Calculated properties

When W2RuNi (space group Pmm2, #25) (ε_[001] = +1%, uniaxial) is calculated with PBEsol, the lowest q = 0 optical phonon frequency ν_opt (minus sign if imaginary) is 81.14 1/cm.
When InAsS (space group P21/m) is calculated with PBEsol, the lowest q = 0 optical phonon frequency ν_opt (minus sign if imaginary) is 25.33 1/cm.
When In4Ga3N3As4 (space group R3m) is calculated with PET-OMAD-S (machine-learned potential), the lowest q = 0 optical phonon frequency ν_opt (minus sign if imaginary) is 14.79 1/cm.
We ran r2SCAN on Ba3SrHf4O12 (space group Amm2) (+2.4% biaxial strain in the (001) plane) and found that its lowest q = 0 optical phonon frequency ν_opt (minus sign if imaginary) is -53.60 1/cm, its ⟨ε∞⟩ is 4.260 and its zero-frequency electronic refractive index (directional average) is 2.064.